Simulation summary

When the Ta-N pair (Ta on Mo's site and interstitial N) in Mo (Im-3m) (supercell of 108 sites, pair distance 1.96 Å, 4 shared host neighbours, N with 5 neighbouring Mo) is calculated with RPBE on rescaled r2SCAN geometries (remark: not checked against measurements), the pair binding energy (positive when binding is favorable) is -0.112 eV.